r²SCAN predicts that a (100) slab of Ga2In3P5 [#119] (4.1 Å thick film) (remark: doubtful: it includes the strain energy of another functional's geometry) has a surface energy per unit area of 0.61 J/m².
GGA-PBE gives the (001) surface of HfGeO4 [I41/a] (7.9 Å film) a surface energy per unit area of 0.88 J/m².
DFT-LDA predicts that a (110) slab of ZnMgO2 [#123] (12.6 Å thick film) has a surface energy per unit area of 1.01 J/m².
PET-OMat-S (machine-learned potential) gives a (11-20) slab of BiNi2Y2Sb [#160] (6.8 Å thick film) a surface energy per unit area of 1.13 J/m².
r²SCAN predicts that a (100) slab of SnO2 [#82] (10.0 Å thick film) (remark: doubtful: it includes the strain energy of another functional's geometry) has a surface energy per unit area of 0.01 J/m².
SevenNet-l3i5 (machine-learned potential) gives the (001) surface of TiAl2 [I41/amd] (6.0 Å film) a surface energy per unit area of 1.52 J/m².
PET-OMat-S (machine-learned potential) gives a (001) slab of FeSi-type CoGe (4.6 Å thick film) a surface energy per unit area of 1.24 J/m².
PET-MAD-S 1.6 (machine-learned potential) predicts that a (100) slab of Cd3Os4Si3 [#12] (21.0 Å thick film) has a surface energy per unit area of 1.29 J/m².
GGA-PBE predicts that a (010) slab of Al3AgTaTi [#38] (8.0 Å thick film) has a surface energy per unit area of 1.68 J/m².
optB88-vdW predicts that a (110) slab of SnHfS4 [#74] (7.7 Å thick film) (remark: doubtful: it includes the strain energy of another functional's geometry) has a surface energy per unit area of 0.53 J/m².
r²SCAN gives a (11-20) slab of SnLi2N2 [#164] (4.9 Å thick film) a surface energy per unit area of 1.67 J/m².
DFT-LDA predicts that the (110) surface of Li3Cd [Fm-3m] (11.6 Å film) has a surface energy per unit area of 0.85 J/m².
PET-MAD-S 1.6 (machine-learned potential) predicts that a (010) slab of orthorhombic PbCsBr3 [#62] (9.1 Å thick film) has a surface energy per unit area of 0.19 J/m².
GGA-PBEsol predicts that the (100) surface of Ag2Cd [Immm] (9.1 Å film) (remark: doubtful: it includes the strain energy of another functional's geometry) has a surface energy per unit area of 1.04 J/m².
SevenNet-0+D3(BJ) (machine-learned potential) predicts that the (11-20) surface of MgSnN2 [P3m1] (3.5 Å film) has a surface energy per unit area of 1.38 J/m².
RPBE gives a (11-20) slab of rhombohedral Bi (13.8 Å thick film) (remark: doubtful: it includes the strain energy of another functional's geometry) a surface energy per unit area of 0.29 J/m². Experiment gives Bi (phase not stated) a mean surface energy of 0.55 J/m² (523 K).
GGA-PBEsol gives a (110) slab of Sn4Pb2Se3Te3 [#10] (3.8 Å thick film) a surface energy per unit area of 0.48 J/m².
DFT-LDA predicts that a (11-20) slab of CuPt-ordered Ga2PAs (7.8 Å thick film) (remark: doubtful: it includes the strain energy of another functional's geometry) has a surface energy per unit area of 0.88 J/m².
PBE+D4 predicts that a (11-20) slab of CdMgTe2 [#160] (9.2 Å thick film) (remark: doubtful: it includes the strain energy of another functional's geometry) has a surface energy per unit area of 0.41 J/m².
PET-OMAD-S (machine-learned potential) predicts that a (11-20) slab of SnPbSTe [#160] (4.4 Å thick film) has a surface energy per unit area of 0.23 J/m².
PET-MAD-S 1.6 (machine-learned potential) predicts that a (11-20) slab of WZ AlAs (4.0 Å thick film) has a surface energy per unit area of 0.65 J/m².
GGA-PBEsol predicts that a (100) slab of AlVScAs [#31] (5.6 Å thick film) has a surface energy per unit area of 1.31 J/m².
RPBE gives the (100) surface of GaNbO4 [C2/m] (11.9 Å film) (remark: doubtful: it includes the strain energy of another functional's geometry) a surface energy per unit area of 0.92 J/m².
GGA-PBEsol gives the (010) surface of AuCuSn2 [Imm2] (15.7 Å film) a surface energy per unit area of 1.18 J/m².